Formula & Case & Functional & Remark & Maximum restoring force on the Zn atom [eV/Å] & Upward displacement of the Zn atom at maximum force [angstrom] & off-normal flight angle at the point of Zn escape [degrees] & Parallel kinetic energy E∥ of Zn on clearing the surface [eV] & Kinetic energy of the substrate when Zn clears the surface [eV] & Largest slab-atom displacement at the moment the ejected Zn comes clear [angstrom] \\
\hline
amorphous InGaZnO4 with no surface termination & recoil ejection of Zn from the surface, kick along the outward normal to the Zn atom, which has 3 Zn-O bonds to the surface and lies 1.55 Å below the highest atom, 1.16 nm² cell at 0 K, one trajectory after a recoil of 11.84 eV & r2SCAN molecular dynamics & a learned potential made the glass & 4.36 & 1.94 & 9 & 0.04 & 1.65 & 1.80 \\